PBE+D3(BJ) gives Sb2STe2 (#156) ((0001)-plane biaxial strain: -3.6%, cell clamped out of plane) an avg. NN distance r_NN of 2.874 Å, a minimum first-shell coordination distance d_min of Te of 2.922 Å and a longest Te–neighbour distance in the first coordination sphere of 3.116 Å.

DFT (LDA) gives ordered LuSi0.5Ge0.5 (#31) (at the lattice parameters of Ce2SiGe) an avg. NN distance r_NN of 2.773 Å and a mean distance d_avg of the 7 nearest atoms from the Lu site of 3.046 Å.

DFT (PBEsol) gives A15 Ta3Au (Pm-3n) (+3% biaxial strain in the (110) plane, other dimensions held) an avg. NN distance r_NN of 2.709 Å, a minimum first-shell coordination distance d_min of Au of 2.927 Å and a longest Au–neighbour distance in the first coordination sphere of 2.971 Å.

DFT (PBEsol) gives NbHf2N3 (#71) (at the lattice parameters of Ti2NbN3) an avg. NN distance r_NN of 2.123 Å and a mean distance d_avg of the 6 nearest atoms from the Hf site of 2.127 Å.

DFT (r2SCAN) predicts that otavite (cadmium(II) carbonate) (#167) ((10-10)-plane biaxial strain: +1.5%, cell clamped out of plane) has an avg. NN distance r_NN of 1.499 Å, a minimum first-shell coordination distance d_min of Cd of 2.318 Å and a longest Cd–neighbour distance in the first coordination sphere of 2.341 Å.

DFT (r2SCAN) predicts that ordered Zr0.5Hf0.5Si (#47) (at the lattice parameters of ZrTiSi2) has an avg. NN distance r_NN of 2.712 Å and a mean distance d_avg of the 12 nearest atoms from the Hf site of 2.852 Å.

DFT (r2SCAN) gives MoHfCN (#160) (at the lattice parameters of TiMoCN) an avg. NN distance r_NN of 2.130 Å and a mean distance d_avg of the 6 nearest atoms from the Hf site of 2.164 Å.

DFT (PBE) predicts that a sheet of C (-1.5% uniaxial strain along a shortest lattice vector) has an avg. NN distance r_NN of 1.410 Å, a thickness between the outermost atoms of 0.000 Å, a minimum first-shell coordination distance d_min of C of 1.410 Å, a longest C–neighbour distance in the first coordination sphere of 1.423 Å and an in-plane lateral strain of 0.274 %.

DFT (PBEsol) predicts that GeWO5 (Pm) (on the lattice of SnWO5) has an avg. NN distance r_NN of 1.833 Å and a mean distance d_avg of the 5 nearest atoms from the Ge site of 2.003 Å.

DFT (PBE) gives BaPbO3 (barium lead oxide) (#221) (at the lattice parameters of BaMoO3) an avg. NN distance r_NN of 2.201 Å and a mean distance d_avg of the 6 nearest atoms from the Pb site of 2.032 Å.

DFT (PBE) predicts that InSb (indium monoantimonide) (+1% [001] uniaxial strain, lateral dimensions fixed) has an avg. NN distance r_NN of 2.883 Å, a minimum first-shell coordination distance d_min of In of 2.883 Å and a longest In–neighbour distance in the first coordination sphere of 2.883 Å.

DFT (LDA) gives antifluorite dipotassium telluride (shear strain of +4.5% between the [001] and [110] directions) an avg. NN distance r_NN of 3.385 Å, a minimum first-shell coordination distance d_min of K of 3.385 Å and a longest K–neighbour distance in the first coordination sphere of 3.459 Å.

DFT (PBE) gives HgSe2 (#205) (at the lattice parameters of ZnSe2) an avg. NN distance r_NN of 2.449 Å and a mean distance d_avg of the 6 nearest atoms from the Hg site of 2.683 Å.

DFT (PBE) gives Ga2S3 (R-3c) (on the lattice of In2S3) an avg. NN distance r_NN of 2.635 Å and a mean distance d_avg of the 6 nearest atoms from the Ga site of 2.647 Å.

DFT (r2SCAN) predicts that a sheet of TiSnTaS6 (+2.4% biaxial strain in its plane) has an avg. NN distance r_NN of 2.427 Å, a thickness between the outermost atoms of 2.744 Å, a minimum first-shell coordination distance d_min of Ti of 2.411 Å and a longest Ti–neighbour distance in the first coordination sphere of 2.559 Å.

DFT (PBEsol) predicts that TiNbSi2 (#65) (at the lattice parameters of HfTiSi2) has an avg. NN distance r_NN of 2.651 Å and a mean distance d_avg of the 12 nearest atoms from the Nb site of 2.842 Å.